Calculated properties

Cu2FeSiS4 (space group I-42m), at 600 K by DFT-r2SCAN => lattice thermal conductivity within one 100 nm grain (a) 2.1 W/(m K), lattice thermal conductivity within one 100 nm grain (b) 2.1 W/(m K), lattice thermal conductivity within one 100 nm grain (c) 1.8 W/(m K)